| formula | symmetry | system | functional | result |
|---|---|---|---|---|
| Sn₄CuLiNbHf | Pmm2, #25 | - | optB86b-vdW | density of states N(E) averaged over approximately E_F ± 0.2 eV 0.265 states/eV per atom |
| Pt₂PdBaO₆ | Cmmm, #65 | same cell size and shape as SrPdPt₂O₆ | PBEsol | density of states N(E) averaged over approximately E_F ± 0.2 eV 0.241 states/eV per atom; polycrystalline shear modulus in the Voigt-Reuss-Hill approximation 40.76 GPa; VRH-averaged elastic modulus E 115.5 GPa; transverse wave speed c_T in a polycrystalline solid 2.025 km s⁻¹; θ_D from elastic constants 297.2 K |
| Cu₈Ag | I4/mmm, #139 | - | OFR2 | density of states N(E) averaged over approximately E_F ± 0.2 eV 0.287 states/eV per atom |
| Cu₅W | Amm2, #38 | - | PBEsol | density of states N(E) averaged over approximately E_F ± 0.2 eV 0.533 states/eV per atom |
| Ni₄Cu₃Co | P4/mmm, #123 | - | SCAN+rVV10 | density of states N(E) averaged over approximately E_F ± 0.2 eV 0.778 states/eV per atom; near-E_F spin polarization -53.76 %; largest single-site spin moment (m_max) 2.030 μB |
| Sc₅SeO₄ | R3̄m, #166 | - | r2SCAN+D3(BJ)-ATM | density of states N(E) averaged over approximately E_F ± 0.2 eV 0.482 states/eV per atom |
| Pt₇Co₂ | Fmmm, #69 | - | LDA | density of states N(E) averaged over approximately E_F ± 0.2 eV 1.144 states/eV per atom; near-E_F spin polarization -34.16 %; largest single-site spin moment (m_max) 1.914 μB |
| IrV₅ | Cmmm, #65 | (100) plane strained biaxially by +1.5% | r²SCAN | density of states N(E) averaged over approximately E_F ± 0.2 eV 0.800 states/eV per atom; average in-plane normal stress (+ tensile, − compressive) 4.033 GPa |